First-principles data

Within RPBE//rev-vdW-DF2, the reaction Rh(EtCp)* → Rh(cyclo[C(CHCH3)CHCHCHCH])* + H* on Rh(111) precovered with 3.0 I per nm² (1.01 nm² cell) is found to have an activation barrier from the adsorbed reactant of 1.23 eV, a reverse activation barrier from the separately adsorbed products of 0.74 eV and an energy of the transition state less that on the clean surface, both relative to the gas of 0.44 eV. Within HSE06, migration of the H interstitial in 4H-silicon carbide (path: the lowest for long-range travel within one plane, charge -1) (remark: a rival form or path lies close; not checked against measurements) is found to have a migration volume (positive if pressure raises the barrier) of 2.6 Å³, a slope of the migration barrier with tensile biaxial strain in the (001) plane of -58 meV/%, a slope of the migration barrier with tensile strain under uniaxial stress along [100] (minimum over orientations) of -43 meV/% and a slope of the migration barrier with tensile strain under uniaxial stress along [100] (maximum over orientations) of -13 meV/%. SiF* + H* → HF* + Si* on the Si-terminated IrSi(011) surface (b < a < c) was studied in RPBE//rev-vdW-DF2 (remark: not checked against measurements), where its reaction energy (each species adsorbed separately) equals 1.39 eV. dissociative electron ionisation of an isolated PdH molecule (products: Pd, H⁺, 2 e⁻) was studied in CCSD(T)//ωB97X-D3(BJ) (remark: not checked against measurements), where its thermochemical threshold energy at 0 K equals 15.94 eV. the reaction Mo(NH3)(CO)3* → Mo(CO)3* + NH3* on Mo/N-terminated β-Mo2N(001) was studied in harmonic transition-state theory on RPBE//rev-vdW-DF2, where its log10 of the forward rate constant in s⁻¹ (200 °C) equals 6.3, its log10 of the forward rate constant in s⁻¹ (300 °C) equals 7.7 and its log10 of the forward rate constant in s⁻¹ (400 °C) equals 8.7. The etch step *PtF2 + *F → PtF3(g) (the Pt is an adatom, and takes F from the terrace) on Pt(111) with 0.9×10¹⁴ F/cm² on its terrace (1.07 nm² cell) was studied in rev-vdW-DF2//r2SCAN+rVV10 (remark: not checked against measurements; its electronic state is in doubt), where its activation barrier equals 0.61 eV and its reverse barrier (from the adsorbed products) equals 0.98 eV. Within r2SCAN+rVV10, a 6-atom Pt cluster on bare W-terminated WC(0001) (unreacted with the surface) (remark: this method missed its lab check; a larger cell may hold a lower, longer shape) is found to have an energy of the heaped or upright form less the flat-lying form of 1.84 eV. S in place of Si at the Σ = 5 (310) symmetric tilt grain boundary (tilt axis [001]) in fluorite NiSi$_{2}$ (substituting for Si 2.1 Å from the boundary plane, one solute atom per 0.92 nm²) was studied in r2SCAN (remark: not checked against measurements; the solute relaxes over 1 Å off that site), where its segregation energy from a substitutional site in bulk NiSi2 (negative if bound) equals -0.59 eV.